DFT results

| Compound | System | Theory | Remark | Result |
|---|---|---|---|---|
| amorphous In-Ga-Zn oxide (In:Ga:Zn = 3:1:2) | O atom (bonded to 2 In and 1 Ga; 2.60 Å from the defect) at an O vacancy with one H 3.3 Å away (charge -1; as H on metal; the missing O was bonded to 3 In and 1 Zn; the metals nearest to the vacant site are In at 1.7 Å, In at 2.1 Å, In at 2.5 Å, In at 2.7 Å and Zn at 3.7 Å) | HSE06 on r2SCAN geometries | such values missed their lab check; a learned potential made the glass; it may ionize in a larger cell; metals trap two of the electrons, and in HSE06 such forms are almost never as stable as charge +1 | C_Q (e²qQ/h) of ¹⁷O 5.29 MHz |
| amorphous oxide of In and Zn in the atomic ratio 1:3 | O atom (bonded to 4 Zn; 2.66 Å from the defect) at an O vacancy with one H 2.5 Å away (charge -1; as H on metal; the missing O was bonded to 1 In and 3 Zn; the metals nearest to the vacant site are Zn at 1.5 Å, Zn at 1.7 Å, In at 2.1 Å, Zn at 2.1 Å and Zn at 3.1 Å) | LAK on r2SCAN geometries | such values missed their lab check; a learned potential made the glass; it may ionize in a larger cell; metals trap two of the electrons, and in HSE06 such forms are almost never as stable as charge +1 | C_Q (e²qQ/h) of ¹⁷O -1.21 MHz |
| amorphous indium gallium zinc oxide with an atomic ratio of In:Ga:Zn = 3:2:1 | O atom (bonded to 4 In; 3.61 Å from the defect) at interstitial H (charge -1; as H on metal; nearest metals In at 1.9 Å, In at 1.9 Å, Zn at 2.3 Å, In at 2.7 Å and Ga at 3.3 Å) | r²SCAN | such values missed their lab check; a learned potential made the glass; usually not the lowest form at this charge | C_Q (e²qQ/h) of ¹⁷O 0.98 MHz; asymmetry parameter η of the electric field gradient tensor 0.76 |
| amorphous In-Ga-Zn oxide (In:Ga:Zn = 1:1:2) | O atom (neighbours Zn at 1.88 Å (which has 3 O), Zn at 1.99 Å (4 O), In at 2.25 Å (6 O), In at 2.53 Å (5 O); 2.4 Å from the defect) at an O vacancy (charge +2; the missing O was bonded to 1 Ga and 3 Zn; nearest metals Zn at 2.1 Å, Zn at 2.3 Å, Ga at 2.9 Å, Zn at 2.9 Å and Zn at 3.4 Å) | r²SCAN | such values missed their lab check; a learned potential made the glass | C_Q (e²qQ/h) of ¹⁷O 2.78 MHz; asymmetry parameter η of the electric field gradient tensor 0.53 |
| amorphous oxide of Ga and Zn in the atomic ratio 5:1 | O atom (bonded to 2 Ga and 1 Zn; 3.02 Å from the defect) at an O vacancy (charge 0; the missing O was bonded to 3 Ga; nearest metals Ga at 1.5 Å, Ga at 1.5 Å, Ga at 2.4 Å, Ga at 2.9 Å and Ga at 3.3 Å) | HSE06 on r2SCAN geometries | such values missed their lab check; a learned potential made the glass | C_Q (e²qQ/h) of ¹⁷O 6.52 MHz |
| amorphous In-Ga oxide (In:Ga = 1:1) | O atom (neighbours Ga at 1.88 Å (which has 5 O), Ga at 1.92 Å (3 O), In at 2.08 Å (5 O); 3.23 Å from the defect) at an O vacancy with one H 3.2 Å away (charge -1; as H on metal; the missing O was bonded to 1 In and 2 Ga; the metals nearest to the vacant site are In at 1.7 Å, Ga at 1.7 Å, Ga at 2.2 Å, Ga at 2.6 Å and Ga at 3.5 Å) | HSE06 on r2SCAN geometries | such values missed their lab check; a learned potential made the glass; metals trap two of the electrons, and in HSE06 such forms are almost never as stable as charge +1; includes a lasting rearrangement of the glass | C_Q (e²qQ/h) of ¹⁷O 4.68 MHz; asymmetry parameter η of the electric field gradient tensor 0.43 |
| amorphous indium gallium zinc oxide with an atomic ratio of In:Ga:Zn = 5:1:3 | O atom (bonded to 3 In and 1 Zn; 3.79 Å from the defect) at interstitial H (charge -1; as H on metal; nearest metals In at 1.8 Å, In at 2.0 Å, Zn at 2.5 Å, Zn at 2.7 Å and In at 2.9 Å) | HSE06 on r2SCAN geometries | such values missed their lab check; a learned potential made the glass; usually not the lowest form at this charge | C_Q (e²qQ/h) of ¹⁷O 2.66 MHz |
| amorphous In-Ga-Zn oxide (In:Ga:Zn = 2:1:3) | O atom (bonded to 3 Zn; to 4 Zn without the defect; 1.66 Å from the defect) at interstitial H (charge -1; as a hydroxyl; nearest metals Zn at 2.3 Å, Zn at 2.3 Å, Zn at 2.5 Å, Zn at 2.6 Å and Zn at 2.8 Å) | r²SCAN | such values missed their lab check; a learned potential made the glass; metals trap two of the electrons, and in HSE06 such forms are almost never as stable as charge +1; includes a lasting rearrangement of the glass | C_Q (e²qQ/h) of ¹⁷O 3.67 MHz; asymmetry parameter η of the electric field gradient tensor 0.05 |
| amorphous oxide of Ga and Zn in the atomic ratio 1:5 | O atom (bonded to 1 Ga and 2 Zn; 3.42 Å from the defect) at an O vacancy with one H 2.8 Å away (charge -1; as H on metal; the missing O was bonded to 1 Ga and 2 Zn; the metals nearest to the vacant site are Zn at 1.5 Å, Ga at 1.6 Å, Zn at 1.9 Å, Zn at 3.2 Å and Zn at 3.5 Å) | LAK on r2SCAN geometries | such values missed their lab check; a learned potential made the glass; metals trap two of the electrons, and in HSE06 such forms are almost never as stable as charge +1 | C_Q (e²qQ/h) of ¹⁷O 3.84 MHz |
| amorphous oxide of In and Ga in the atomic ratio 1:5 | O atom (bonded to 1 In and 2 Ga at 1.85 to 2.22 Å), non-defective cell, melt-quench realization 8 | r2SCAN with semicore states | such values missed their lab check; a learned potential made the glass | C_Q (e²qQ/h) of ¹⁷O -5.40 MHz |
| amorphous indium gallium zinc oxide with an atomic ratio of In:Ga:Zn = 10:1:1 | O atom (bonded to 3 In and 1 Ga at 1.90 to 2.46 Å), non-defective cell, melt-quench realization 7 | LAK on r2SCAN geometries | such values missed their lab check; a learned potential made the glass | C_Q (e²qQ/h) of ¹⁷O 3.00 MHz |
| amorphous oxide of In and Ga in the atomic ratio 1:2 | O atom (bonded to 1 In and 2 Ga; 2.48 Å from the defect) at an O vacancy holding one H (charge +1; as H on metal; the missing O was bonded to 1 In and 3 Ga; nearest metals Ga at 1.9 Å, Ga at 1.9 Å, Ga at 2.2 Å, In at 2.3 Å and Ga at 3.4 Å) | LAK on r2SCAN geometries | such values missed their lab check; a learned potential made the glass | C_Q (e²qQ/h) of ¹⁷O 5.23 MHz |
| amorphous indium gallium zinc oxide with an atomic ratio of In:Ga:Zn = 2:3:1 | O atom (bonded to 1 In, 1 Ga and 1 Zn; 3.43 Å from the defect) at an O vacancy holding two H (charge 0; as two H on metals; the missing O was bonded to 2 In and 1 Ga; nearest metals Ga at 1.8 Å, In at 2.1 Å, In at 2.5 Å, Ga at 3.0 Å and Zn at 3.0 Å) | r²SCAN | such values missed their lab check; a learned potential made the glass | C_Q (e²qQ/h) of ¹⁷O -5.32 MHz; asymmetry parameter η of the electric field gradient tensor 0.82 |
| amorphous In-Ga-Zn oxide (In:Ga:Zn = 1:4:1) | O atom (bonded to 3 Ga; 3.75 Å from the defect) at an O vacancy holding two H (charge +2; as one H on metal and a hydroxyl; the missing O was bonded to 2 Ga and 1 Zn; nearest metals Ga at 1.9 Å, Ga at 2.2 Å, Zn at 2.6 Å, Ga at 3.0 Å and Ga at 3.6 Å) | r²SCAN | such values missed their lab check; a learned potential made the glass | C_Q (e²qQ/h) of ¹⁷O 6.34 MHz; asymmetry parameter η of the electric field gradient tensor 0.06 |
| amorphous Ga-Zn oxide (Ga:Zn = 1:1) | O atom (bonded to 1 Ga and 2 Zn; 2.74 Å from the defect) at an O vacancy holding one H (charge +1; as H on metal; the missing O was bonded to 2 Ga and 1 Zn; nearest metals Ga at 1.6 Å, Ga at 2.0 Å, Zn at 2.5 Å, Zn at 3.1 Å and Zn at 3.3 Å) | LAK on r2SCAN geometries | such values missed their lab check; a learned potential made the glass | C_Q (e²qQ/h) of ¹⁷O 5.00 MHz |
| amorphous In-Ga oxide (In:Ga = 2:1) | O atom (bonded to 2 In and 1 Ga; to 3 In and 1 Ga without the defect; 3.03 Å from the defect) at interstitial H (charge +1; as a hydroxyl; nearest metals Ga at 2.5 Å, In at 2.7 Å, In at 2.8 Å, Ga at 3.1 Å and In at 3.1 Å) | HSE06 on r2SCAN geometries | such values missed their lab check; a learned potential made the glass; includes a lasting rearrangement of the glass | C_Q (e²qQ/h) of ¹⁷O 5.19 MHz |